r²SCAN+U run on Ca5FeSi6O18 in P-1, #2, (001)-oriented surface, Si-terminated, with 2 O beneath finished: surface energy per unit area = 1.40 J m⁻²
r²SCAN+rVV10 run on Sn3WO6 in C2/c, #15, (001)-oriented surface, O-terminated, with Sn beneath finished: surface energy per unit area = 0.27 J m⁻²
r²SCAN run on ErOs2 in P63/mmc, (10-10) surface, ending in Er2Os over 2 Os finished: surface energy per unit area = 2.39 J m⁻²
r²SCAN run on Mg2Ta2O7 in P-1, #2, (001)-oriented surface, O-terminated, with O and Ta beneath finished: surface energy per unit area = 1.25 J m⁻²
r²SCAN+U run on Ni(BF4)F in C2/c, #15, (010)-oriented surface, terminated by 2 F, with B beneath finished: surface energy per unit area = 0.44 J m⁻²
r²SCAN run on Mn3AuN in Pm-3m, #221, (110)-oriented surface, terminated by half a layer of Mn, with MnAuN beneath finished: surface energy per unit area = 1.94 J m⁻²
r²SCAN run on InGa2N3 in Cmc2_1, #36, (310)-oriented surface, InGa2N2-terminated, with N beneath finished: surface energy per unit area = 1.69 J m⁻²
r²SCAN run on Pb2NbO2(SeO3)2Cl in P2_1, #4, (100)-oriented surface, O-terminated, with Se beneath finished: surface energy per unit area = 0.28 J m⁻²
r²SCAN run on fluorite-type mercury(II) fluoride, (111)-oriented surface, F-terminated, with Hg beneath finished: surface energy per unit area = 0.34 J m⁻²
r²SCAN run on Ba5Nb2O9(O2) in C2/c, #15, (110)-oriented surface, terminated by half a layer of Ba4O2, with O beneath finished: surface energy per unit area = 1.00 J m⁻²
r²SCAN run on Sr6Mg2N in Fm-3m, (110) surface, ending in 2 Sr over Sr2Mg2N finished: surface energy per unit area = 0.56 J m⁻²
r²SCAN run on rock-salt manganese mononitride in Fm-3m, #225, (100)-oriented surface, MnN-terminated, with MnN beneath finished: surface energy per unit area = 0.98 J m⁻²
r²SCAN run on CaSn3 in Pm-3m, #221, (111)-oriented surface, CaSn3-terminated, with CaSn3 beneath finished: surface energy per unit area = 0.48 J m⁻²
r²SCAN run on Au in Fm-3m, (100) surface, ending in Au over Au finished: surface energy per unit area = 1.05 J m⁻² [measured: Au (Fm-3m): mean surface energy = 1.41 J/m² (at melting point, in vacuum, zero creep)]
r²SCAN run on CaTaRh2 in P4/mmm, #123, (102)-oriented surface, Rh-terminated, with CaTa beneath finished: surface energy per unit area = 1.54 J m⁻²
r²SCAN+rVV10 run on monopotassium cyanamide in P2_12_12_1, #19, (011)-oriented surface, H-terminated, with NH beneath finished: surface energy per unit area = 0.30 J m⁻²